Computed values

Co2AgSi2 (P4/mbm) (on the lattice of Co2CuSi2) was studied in PBEsol, where its mean density of states in a window of roughly ±0.2 eV centred on E$_F$ equals 0.287 states/eV per atom.
W$_2$PtNi (Pmm2) was studied in MACE-MPA-0 (machine-learned potential), where its bulk modulus B$_0$ equals 300 GPa.